DFT results

compound & symmetry & system & functional & theoretical band gap [eV] \\
\hline
AlBNP & P3m1 & +2.4% biaxial strain in the (0001) plane, other dimensions held & GW (G0W0@PBE) & 2.23 \\